First-principles data

[DFT-HSE06] NaAuCu2Hg2I8 (F222, #22) (remark: doubtful: it includes the strain energy of another functional's geometry): mixing enthalpy with respect to P222 AuCuHgI4 and P222 NaCuHgI4 = 7.120 meV/atom